Formula; Symmetry; Case; Method; Result
intermetallic TiIr2(010) surface; Cmmm; 11.8 Å film; r2SCAN meta-GGA; workfunction 5.1 eV
Ba2Ag; I4/mmm; (110) surface, 11.5 Å film; N12; workfunction 2.1 eV
intermetallic Sc3Rh2PdGa3(10-10) surface; P-62m; 6.2 Å film; HSE06 hybrid DFT; theoretical band gap 0.0 eV
Zr5C4N; C2/m; neutral Zr vacancy (site 1 of 3), 30-atom cell; SG4; electronic density of states near the Fermi level (within about 0.4 eV) 0.334 states/eV per atom